First-principles data

* substitutional N on an O site near the amorphous HfO$_{2}$/amorphous InGaZn$_{4}$O$_{7}$ interface, mixed Ga/In/Zn coordination (1/1/2), 1.9 Å inside a-InGaZn$_{4}$O$_{7}$ from interface 2: TASK (remark: one site in one model; a metastable level in HSE06; a nearby site is lower; a lower state of another sort isn't counted; includes a wider rearrangement of the stack; not converged with the cell's size; the same calculation in HSE06 missed its lab check) thermodynamic charge-state transition energy (+5/+4) measured from the valence band top of amorphous InGaZn$_{4}$O$_{7}$ 1.17 eV, thermodynamic charge-state transition energy (+4/+3) measured from the valence band top of amorphous InGaZn$_{4}$O$_{7}$ 1.02 eV
* substitutional N on an O site near the amorphous Al$_{2}$O$_{3}$/amorphous InGaZn$_{4}$O$_{7}$ interface, at a depth of 5.2 Å in amorphous Al$_{2}$O$_{3}$ from interface 1, 3-fold coordinated by Al: HISS (remark: one site in one model; a metastable level in HSE06; the same calculation in HSE06 missed its lab check) thermodynamic charge-state transition energy (+1/0) measured from the valence band top of amorphous InGaZn$_{4}$O$_{7}$ 2.64 eV, thermodynamic charge-state transition energy (0/-1) measured from the valence band top of amorphous InGaZn$_{4}$O$_{7}$ 2.64 eV